BS in P-3m1 / r2SCAN+rVV10 / B-site V$_{zz}$: -1.93 ×10²¹ V/m² / EFG asymmetry parameter η at the B site: 0.00 / magnitude of C$_Q$(B): 1.90 MHz / highest-frequency B NQR line: 0.949 MHz / S-site V$_{zz}$: -11.6 ×10²¹ V/m² / EFG asymmetry parameter η at the S site: 0.00
HfLa$_3$K$_3$Se$_8$ in R-3m / r2SCAN+rVV10 / m$_e$*: 0.68 m₀
SrIrPdGaSn in P4/nmm / r2SCAN / R(450 nm): 47 % / R(550 nm): 57 % / R(633 nm): 60 % / R(650 nm): 61 %
C20H12Br5I in P-1 / r2SCAN+rVV10 / E$_f$: 0.06 eV/atom